Computed values

PBEsol predicts that TaVCo2 (P21/m) has an average DOS within approximately ±0.2 eV of the Fermi level of 0.759 states/eV per atom.
mBEEF predicts that Hf5RhRu4 (P4/mmm) (+1% biaxial strain in the (001) plane) (remark: doubtful) has an average DOS within approximately ±0.2 eV of the Fermi level of 0.334 states/eV per atom.
PBEsol gives intermetallic ScAuIn (P-62m, No. 189) an average DOS within approximately ±0.2 eV of the Fermi level of 0.319 states/eV per atom, a polycrystalline shear modulus in the Voigt-Reuss-Hill approximation of 54.75 GPa, an isotropic Young's modulus in the Voigt–Reuss–Hill (VRH) scheme of 140.1 GPa, an elastic constant C11 of 192.1 GPa, an elastic constant C12 of 73.18 GPa and an elastic constant C13 of 80.10 GPa.
PBEsol gives intermetallic UIrGa5 (P4/mmm, No. 123) (+1% [100] uniaxial strain) an average DOS within approximately ±0.2 eV of the Fermi level of 0.589 states/eV per atom, a strain energy per atom of 1.135 meV/atom and a σ_uniaxial (tensile > 0) of 2.098 GPa.
OFR2 gives intermetallic MoPd7 (I4/mmm, No. 139) (biaxial ε∥ = -2.25%, (100) plane) an average DOS within approximately ±0.2 eV of the Fermi level of 0.911 states/eV per atom.
r2SCAN gives D022 GaMn3 (I4/mmm, No. 139) (remark: not the ground state) an average DOS within approximately ±0.2 eV of the Fermi level of 0.494 states/eV per atom, a Fermi-surface average of vF of 2.783 10⁵ m/s, a spin polarization P close to the Fermi level of -36.72 % and a maximum local spin moment of 3.212 μ_B. Experiment gives it an ordered moment of 3.29 μB (D0_22, for Mn, 2b site, total magnitude, tilted 21 deg from c-axis, neutron diffraction).
revTPSS predicts that the chromium cobalt nickel boride Cr4CoNiB4 (Pmmm, No. 47) (biaxial ε∥ = +2%, (100) plane) has an average DOS within approximately ±0.2 eV of the Fermi level of 0.686 states/eV per atom.
PBEsol predicts that intermetallic NiRu4 (I4/mmm, No. 139) has an average DOS within approximately ±0.2 eV of the Fermi level of 1.250 states/eV per atom.
PBEsol predicts that intermetallic Rh5Fe (P4/mmm, No. 123) (under 15 GPa pressure) (remark: not the ground state) has an average DOS within approximately ±0.2 eV of the Fermi level of 1.207 states/eV per atom, a spin polarization P close to the Fermi level of 4.96 %, a maximum local spin moment of 2.061 μ_B, a magnetocrystalline anisotropy energy (positive for an easy axis) of -0.044 meV/atom, a K_MCA (> 0 for an easy axis) of -0.561 MJ/m³ and an atomic orbital magnetic moment (most magnetic element) of 0.053 μ_B.
optB88-vdW predicts that ε1-Cu3Ge (-1% [100] uniaxial strain) has an average DOS within approximately ±0.2 eV of the Fermi level of 0.269 states/eV per atom.
r2SCAN gives the niobium chromium molybdenum boride Nb4CrMoB4 (P4/m, No. 83) an average DOS within approximately ±0.2 eV of the Fermi level of 0.315 states/eV per atom.
HSE06 predicts that V2HfSiC4 (P3m1, No. 156) (under 16 GPa pressure) has an average DOS within approximately ±0.2 eV of the Fermi level of 0.322 states/eV per atom.
PBEsol predicts that the sodium ruthenium sulfide NaRuS2 (P-3m1, No. 164) has an average DOS within approximately ±0.2 eV of the Fermi level of 0.968 states/eV per atom, a Fermi-surface average of vF of 2.117 10⁵ m/s, a polycrystalline shear modulus in the Voigt-Reuss-Hill approximation of 30.82 GPa, an isotropic Young's modulus in the Voigt–Reuss–Hill (VRH) scheme of 81.05 GPa, an elastic constant C11 of 132.5 GPa and an elastic constant C12 of 76.32 GPa.
r2SCAN gives intermetallic Ti4WIn3 (P4/mmm, No. 123) an average DOS within approximately ±0.2 eV of the Fermi level of 0.727 states/eV per atom.
TM predicts that Ge3Si2C (Cm, No. 8) has an average DOS within approximately ±0.2 eV of the Fermi level of 0.079 states/eV per atom.
r2SCAN predicts that intermetallic Nb3Au (Pm-3n, No. 223) (biaxial ε∥ = -1.2%, (001) plane) has an average DOS within approximately ±0.2 eV of the Fermi level of 1.393 states/eV per atom, a strain energy per atom of 6.638 meV/atom and a mean biaxial stress (tension positive) of -4.945 GPa.
rMS-RPBEl predicts that PdCu4Sn (F-43m) has an average DOS within approximately ±0.2 eV of the Fermi level of 0.485 states/eV per atom.
SCAN gives intermetallic PtNiAl2 (Fm-3m, No. 225) an average DOS within approximately ±0.2 eV of the Fermi level of 0.378 states/eV per atom and a Fermi-surface average of vF of 8.128 10⁵ m/s.
PBEsol predicts that intermetallic Fe2MnNi4 (Imm2, No. 44) (remark: doubtful) has an average DOS within approximately ±0.2 eV of the Fermi level of 1.215 states/eV per atom, a spin polarization P close to the Fermi level of -31.72 % and a maximum local spin moment of 2.528 μ_B.
WC gives a two-dimensional (2D) nanosheet of titanium chloride TiCl3 (uniaxial Δa/a0 = +1%, with a the shortest lattice vector) an average DOS within approximately ±0.2 eV of the Fermi level of 0.834 states/eV per atom, a spin polarization P close to the Fermi level of 99.72 % and a maximum local spin moment of 0.761 μ_B.
r2SCAN predicts that the hafnium cobalt silicide Hf2Co3Si4 (P-3m1, No. 164) has an average DOS within approximately ±0.2 eV of the Fermi level of 0.600 states/eV per atom.
WC predicts that Ti3Mo2Al (P4/mmm) has an average DOS within approximately ±0.2 eV of the Fermi level of 1.030 states/eV per atom.
LDA predicts that intermetallic HfPd2Cu (P4/mmm, No. 123) has an average DOS within approximately ±0.2 eV of the Fermi level of 0.319 states/eV per atom and a Fermi-surface average of vF of 6.133 10⁵ m/s.
HSE06 gives NbCr3Al2C2 (P3m1) (-1% biaxial strain in the (0001) plane) (remark: doubtful: the average over energy may be far from the value at the Fermi level itself, and can even change the other way) an average DOS within approximately ±0.2 eV of the Fermi level of 0.309 states/eV per atom.
TASK predicts that intermetallic Fe2Co3 (P3m1, No. 156) has an average DOS within approximately ±0.2 eV of the Fermi level of 0.918 states/eV per atom, a spin polarization P close to the Fermi level of -75.62 % and a maximum local spin moment of 2.803 μ_B.
PBEsol gives the calcium copper arsenide CaCuAs (I4_1md, No. 109) an average DOS within approximately ±0.2 eV of the Fermi level of 0.304 states/eV per atom and a total energy with respect to the P63/mmc structure of 59.63 meV/atom.
PBEsol predicts that the nickel germanide NiGe (P2_13, No. 198) (+2% [111] uniaxial strain) (remark: doubtful: the average over energy may be far from the value at the Fermi level itself, and can even change the other way) has an average DOS within approximately ±0.2 eV of the Fermi level of 0.418 states/eV per atom.
PBEsol+SOC predicts that intermetallic MoNi3 (P6_3/mmc, No. 194) has an average DOS within approximately ±0.2 eV of the Fermi level of 1.044 states/eV per atom.
r2SCAN gives the molybdenum arsenide MoAs2 (C2/m, No. 12) (biaxial ε∥ = +2%, (010) plane) an average DOS within approximately ±0.2 eV of the Fermi level of 0.336 states/eV per atom, a strain energy per atom of 13.33 meV/atom and a mean biaxial stress (tension positive) of 6.163 GPa.
PBEsol predicts that intermetallic RhPt2Cu4Ni (I4/mmm, No. 139) has an average DOS within approximately ±0.2 eV of the Fermi level of 1.419 states/eV per atom.
LAK predicts that intermetallic SrMg2Cu (Cmcm, No. 63) (remark: doubtful: the k-mesh, or the interpolation on it, may be too coarse) has an average DOS within approximately ±0.2 eV of the Fermi level of 0.501 states/eV per atom.
r2SCAN+SOC predicts that intermetallic TiPt3Li2 (Cmmm, No. 65) (lattice parameters set to TiPt3Au2 values) has an average DOS within approximately ±0.2 eV of the Fermi level of 0.406 states/eV per atom.